DFT results

## monoclinic KAgPuBr5 [C2/c, no. 15]
r²SCAN+rVV10 results
magnetic moment per atom: 0.6 μB per atom